Computed values

crystal	system	theory	Ga 4s character of the added electron's orbital in the geometry-optimised anion [%]	Ga 4p character of the added electron's orbital in the geometry-optimised anion [%]	Cl 3p character of the added electron's orbital in the geometry-optimised anion [%]	N 2p character of the added electron's orbital in the geometry-optimised anion [%]	fraction of the excess-electron orbital not spanned by the occupied free-atom shells at the anion equilibrium geometry [%]	√⟨r²⟩ of the excess-electron orbital at the anion's equilibrium structure [Å]
gaseous GaCl2(iPr-amd)	name: dichloro(N,N'-diisopropylacetamidinato)gallium	ωB97M-V//ωB97X-D3(BJ)	35	24	20	10	5	2.1